Computed values

| Crystal | Case | Theory | Remark | Result |
|---|---|---|---|---|
| an O vacancy with added NH near the interface of monoclinic HfO2(001) on amorphous SiO2 | 0.7 Å into the monoclinic HfO2 from interface 1 | HSE06 | one site in one model | integrated spin density in charge state +2 0.00 μB |
| Ge on Ga's site with added H near the interface of amorphous HfO2 on amorphous InGaZnO4 | 2.9 Å into the amorphous InGaZnO4 from interface 1 | HSE06 | one site in one model | integrated spin density in charge state +1 1 μB; maximum on-site spin moment from Hirshfeld partitioning, on In, charge state +1 0.32 μB |
| a Ge vacancy near the interface of Al2O3 on Ge(001) | 0.6 Å into the Ge from interface 1, the upper (001) face of Ge against Al2O3, at a site bonded to 2 Ge + 2 O | HSE06 | one site in one model; the carrier is trapped on other atoms nearby; its rebonding leaves an atom further out short of a bond | integrated spin density in charge state -1 1 μB; d_min(Ge–Ge) across the vacancy, q = -1 2.85 Å; maximum on-site spin moment from Hirshfeld partitioning, on Ge, charge state -1 0.40 μB |
| C_Si near the interface of 4H-SiC(11-20) capped with nitrided SiO2 | 2.3 Å into 4H-SiC from interface 1, site bonded to 3 C + 1 N | HSE06 | one site in one model | integrated spin density in charge state 0 0.00 μB; closest-neighbor bond length of the C atom, to N, charge state 0 1.549 Å; q_IAO(C), charge state 0 0.19 e |
| interstitial O near the interface of amorphous Al2O3 on amorphous InGaZnO4 | 1.5 Å into the amorphous InGaZnO4 from interface 2, bonded to 1 In + 2 O at charge +2, bonded to 1 Al + 1 Ga + 1 In + 1 Zn at charge -2 | HSE06 | one site in one model | integrated spin density in charge state +1 1 μB; shortest bond length of the O atom, to O, charge state +1 1.299 Å; q_IAO(O), charge state +1 -0.18 e; maximum on-site spin moment from Hirshfeld partitioning, on O, charge state +1 0.47 μB |
| interstitial hydrogen near the interface between amorphous La2O3 and the underlying amorphous SiO2 | depth of 4.2 Å in amorphous SiO2 from interface 1, 1 O neighbor(s) in charge state +1, 1 Si neighbor(s) in charge state -1 | HSE06 | one site in one model; its depth differs with its charge | integrated spin density in charge state +1 0.00 μB; closest-neighbor bond length of the H atom, to O, charge state +1 0.956 Å; q_IAO(H), charge state +1 0.43 e |
| HfO2/GaN(0001) interface with a nearby nitrogen vacancy | depth 4.1 Å in GaN, interface 1 = Ga-polar (0001) GaN meeting HfO2, 4 Ga nearest neighbours | HSE06 | one site in one model | integrated spin density in charge state +3 0.00 μB; d_min(Ga–Ga) across the vacancy, q = +3 3.89 Å |
| nitrogen substituting for oxygen together with added hydrogen near the amorphous Al2O3/amorphous InGaZn4O7 interface | d_int = 0.3 Å (in a-Al2O3, from interface #1) | HSE06 | one site in one model | integrated spin density in charge state +6 0.00 μB |
| O_i in the interface region of Al2O3 on As-terminated In0.5Ga0.5As(001) | 8.6 Å into the In0.5Ga0.5As from interface 1, the upper As-terminated (001) face of In0.5Ga0.5As against Al2O3, bonded to 1 As + 1 Ga at charge 0, bonded to 2 Ga + 2 In at charge -2 | HSE06 | one site in one model | integrated spin density in charge state 0 0.00 μB; closest-neighbor bond length of the O atom, to As, charge state 0 1.752 Å; q_IAO(O), charge state 0 -0.82 e |
| additional Y atom dissolved in a-SiC:H (42% H) | for q = +1, averaged over cells with only the lowest-energy site of each counted | r²SCAN | the glass is a bond-switching model | net magnetic moment (spin) 0.0 μB |
| an O vacancy with 2 N in place of 2 O beside it near the interface of amorphous ZrO2 on amorphous Al2O3 | 0.1 Å into the amorphous Al2O3 from interface 1 | HSE06 | one site in one model | integrated spin density in charge state -2 0.00 μB |
| interstitial oxygen near the interface between amorphous SiO2 and the underlying amorphous InGaZnO4 | in a-InGaZnO4, 4.7 Å from interface 1, bonded to 1 In, 1 O and 1 Zn for q = +2, to 1 Ga, 1 In and 1 Zn for q = -2 | HSE06 | one site in one model | integrated spin density in charge state -1 1 μB; closest-neighbor bond length of the O atom, to Zn, charge state -1 2.063 Å; q_IAO(O), charge state -1 -0.61 e; maximum on-site spin moment from Hirshfeld partitioning, on O, charge state -1 0.73 μB |
| O_i near the SiO2/Si-strained Si0.5Ge0.5(001) interface | amorphous SiO2 layer, 0.3 Å away from interface 1, bonded to 2 silicon atom(s) when the charge is 0 and 2 when it is -2 | HSE06 | one site in one model | integrated spin density in charge state 0 0.00 μB; closest-neighbor bond length of the O atom, to Si, charge state 0 1.608 Å; q_IAO(O), charge state 0 -0.90 e |
| one HCl molecule on free-standing monolayer 1H-MoS2 with a vacancy of one Mo and all its six S neighbours | in its physisorption well | HSE06-D3(BJ) on r2SCAN+rVV10 geometries | the molecule can also react with the sheet | net spin moment 6 μB; largest antiparallel local magnetic moment (magnitude, within the PAW sphere) 0.26 μB; largest site-projected magnetic moment, absolute value within its PAW sphere 1.14 μB; calculated band gap at Γ for a periodic sheet of 74 atoms 0.67 eV |
| Si dangling bond (backed by two O and one Si) with Al in place of the Si near the interface of SiO2 on Si(001) (model 2) | d_int = 0.9 Å (in a-SiO2, from interface #1) | HSE06 | one site in one model; the defect moves or rebonds away from this site | integrated spin density in charge state -2 0.00 μB; closest-neighbor bond length of the Al atom, to O, charge state -2 1.744 Å; q_IAO(Al), charge state -2 1.14 e |
| a Si dangling bond (backed by three Si) with B in place of the Si near the interface of HfSiO4 on Si(001) | 0.6 Å into the Si from interface 2, the lower (001) face of Si against HfSiO4 | HSE06 | one site in one model | integrated spin density in charge state 0 0.00 μB; closest-neighbor bond length of the B atom, to Si, charge state 0 2.019 Å; q_IAO(B), charge state 0 -0.45 e |